We ran optB88-vdW on Ag2AuTlTiTe4 [P-42m] and found that its orientationally averaged effective hole mass (harmonic average) is 0.413 m0, its elastic constant C11 is 41.04 GPa, its elastic constant C12 is 27.97 GPa, its elastic constant C13 is 27.90 GPa and its elastic constant C33 is 40.58 GPa. When BaSr2As2 [P-3m1] is calculated with GGA-PBEsol (remark: doubtful), the orientationally averaged effective hole mass (harmonic average) is 0.589 m0. When ordered Ba0.5Ca0.5F2 [I41/amd] is calculated with r²SCAN+rVV10+SOC (remark: doubtful), the orientationally averaged effective hole mass (harmonic average) is 3.301 m0. When Mg2Sc2N2SO [I4/mmm] is calculated with GGA-PBEsol, the orientationally averaged effective hole mass (harmonic average) is 0.316 m0, the polycrystalline shear modulus in the Voigt-Reuss-Hill approximation is 107.0 GPa, the isotropic Young's modulus in the Voigt–Reuss–Hill (VRH) scheme is 260.1 GPa, the highest Γ-point phonon frequency of the simulation cell is 572.9 cm^-1, the ν (Hill average) is 0.215 and the longitudinal sound velocity vl (polycrystalline) is 8.992 km/s. When NaBaHgAs [F-43m] is calculated with r²SCAN, the orientationally averaged effective hole mass (harmonic average) is 0.975 m0. We ran vdW-DF2 on As5P3 [P1] and found that its orientationally averaged effective hole mass (harmonic average) is 0.374 m0 and its ΔE_mix vs. Cmce P and Cmce As is 36.78 meV/atom. When MgCd2ZnSe4 [R3m] is calculated with GGA-PBEsol, the orientationally averaged effective hole mass (harmonic average) is 0.244 m0, the polycrystalline shear modulus in the Voigt-Reuss-Hill approximation is 17.11 GPa, the isotropic Young's modulus in the Voigt–Reuss–Hill (VRH) scheme is 46.31 GPa, the elastic constant C11 is 79.67 GPa and the elastic constant C12 is 40.51 GPa. When LiAgHgSiSe3Te [P1] is calculated with N12, the orientationally averaged effective hole mass (harmonic average) is 0.860 m0. We ran r²SCAN on Cs2AgBr [R3m] and found that its orientationally averaged effective hole mass (harmonic average) is 2.181 m0. We ran TASK on LaNbSe4 [P2/c] (remark: doubtful) and found that its orientationally averaged effective hole mass (harmonic average) is 0.499 m0. We ran r²SCAN+D3(BJ)-ATM on RbH2SeI [Pmma] and found that its orientationally averaged effective hole mass (harmonic average) is 1.006 m0. When LiAlTe2 [I4/mcm] is calculated with SG4 (remark: doubtful), the orientationally averaged effective hole mass (harmonic average) is 0.383 m0.